Simulation summary

Task: estimate the RPBE result for the (51-1) surface of AlAu2Pd8 (space group C2/m) (remark: on (51−1), next to Pd).
Answer: RPBE activation energy for H2* dissociation 0.06 eV and H2 dissociation TS energy (RPBE) -0.03 eV